Calculated properties

SnMg$_2$SiN$_4$ (I$\bar{4}$, no. 82), (100) slab, 11.8 Å thick film; hybrid DFT (HSE06); ionization energy 5.74 eV
Mo$_4$Se$_7$S (R3m, no. 160), freestanding sheet, 2-layer slab; LAK (remark: doubtful); ionization energy 5.17 eV
LiBO$_2$ (I$\bar{4}$2d, no. 122), (110) slab, 7.4 Å thick film; PBEsol+D3; ionization energy 6.36 eV
AlScN$_2$ (R$\bar{3}$m, no. 166), (10$\bar{1}$0) slab, 3.5 Å thick film; RPBE; ionization energy 4.18 eV
Ga$_2$PAs (P3m1, no. 156), (11$\bar{2}$0) slab, 5.9 Å thick film; DFT (PBEsol); ionization energy 5.46 eV
MgSiO$_3$ (C2/m, no. 12), (100) slab, 20.7 Å thick film; DFT (PBEsol); ionization energy 6.54 eV
GaIn$_2$Se$_3$ (P1, no. 1), freestanding sheet, 2-layer slab; DFT-LDA; ionization energy 5.78 eV
In$_2$SeS (R3m, no. 160), freestanding sheet, 2-layer slab; HSE06@PBE (remark: doubtful); ionization energy 6.45 eV
SnS2, neutral S vacancy in a sheet, 36-atom cell; DFT (r2SCAN); ionization energy 6.00 eV
monoclinic NaOH (P21/m), (010) surface, 5.1 Å film; HSE06@PBE; ionization energy 5.65 eV
thortveitite-type Mg2As2O7 (C2/m), (110) surface, 10.2 Å film; HSE06@PBE (remark: doubtful: the cells may differ in a second way, such as a distortion that only some of them made, so their differences needn't come from the stated change); ionization energy 9.08 eV
In3PAsSb (Imm2), (010) surface, 6.5 Å film; DFT (PBEsol); ionization energy 4.71 eV
Sb$_4$SeTe$_5$ (C2/m, no. 12), (010) slab, 4.2 Å thick film; hybrid DFT (HSE06); ionization energy 5.30 eV
Ga$_3$AlAs$_2$Bi$_2$ (Cm, no. 8), (010) slab, 6.5 Å thick film; DFT (PBE); ionization energy 4.64 eV
Al$_2$BN$_3$ (Cmc2$_1$, no. 36), (100) slab, 13.4 Å thick film; r²SCAN+D4; ionization energy 5.01 eV
perovskite TiCaO$_3$ (Pnma, no. 62), (001) slab, 5.3 Å thick film; DFT (PBEsol); ionization energy 6.07 eV